Simulation summary

Calculations on a polar o-phase (Pca21) ZrO2 (010) film with 4 layers of metal ions and vacuum on both sides (polar axis c, with 2 H2O taken up on each face per 27 Å² cell) with HSE06 on r2SCAN+rVV10 geometries (remark: this method missed its lab check; it may have no barrier to the lower form; sensitive to the arrangement of H; only metastable; the k-mesh can miss a band edge) yield an IP (bulk VBM, average of both sides) of 8.01 eV. Calculations on a freestanding (100)-oriented antipolar Pbca Hf0.5Zr0.5O2 thin film with a thickness of 6 cation layers (indexed on a 10.0 × 5.2 × 5.1 Å cell, Hf and Zr in alternate planes, with 2 H2O taken up on each face per 27 Å² cell) with one-shot HSE06 on r2SCAN+rVV10 orbitals and geometries (remark: not checked against measurements; sensitive to the arrangement of H; the k-mesh can miss a band edge) yield an ionisation energy (mean of both faces) of 8.08 eV, an EA (average of both surfaces) of 2.27 eV and a computed band gap (counting any surface states) of 5.81 eV. With one-shot HSE06 on r2SCAN+rVV10 orbitals and geometries, we obtain for an unsupported 8-cation-layer HfO2 (-101) slab cleaved from the monoclinic P21/c phase (at +1.5% biaxial strain, bare) (remark: this method missed its lab check; the k-mesh can miss a band edge) an IP (bulk VBM, average of both sides) of 7.37 eV.